[r2SCAN+rVV10] amorphous TeO2, reaction Te-O + HF → Te-F + H-O of one molecule with one Te-O bond, at one 1.84 Å bond picked for a low transition state and for a low product, with the attacked Te bonded to 3 O, and the leaving O to 1 Te, in the product (remark: a learned potential made the glass; the molecule splits at another bond first; the attacked bond doesn't fully break): q_Bader(attacked Te) = 2.47 e, net Bader charge on the departing O = -1.22 e, partial charge (Bader) on the molecule's F = -0.74 e, AIM charge on the hydrogen atom being transferred = 0.60 e